We ran hybrid DFT (HSE06) on Ca<sub>2</sub>AsI(11-20) surface (R-3m) (8.7 Å film) and found that its E<sub>vac</sub> − E<sub>VBM</sub> is 4.25 eV.
We ran hybrid DFT (HSE06) on YScCS(11-20) surface (P6<sub>3</sub>mc) (5.3 Å film) and found that its E<sub>vac</sub> − E<sub>VBM</sub> is 3.94 eV.
We ran HISS+SOC on In<sub>2</sub>AlAs<sub>2</sub>Sb(100) surface (I-4m2) (6.5 Å film) and found that its E<sub>vac</sub> − E<sub>VBM</sub> is 5.21 eV.
We ran DFT-PBEsol on the neutral selenium vacancy (V<sub>Se</sub>) (site 1 of 4) in a sheet of Sn<sub>3</sub>GeS<sub>4</sub>Se<sub>4</sub> (36-atom cell) (remark: doubtful) and found that its E<sub>vac</sub> − E<sub>VBM</sub> is 5.54 eV.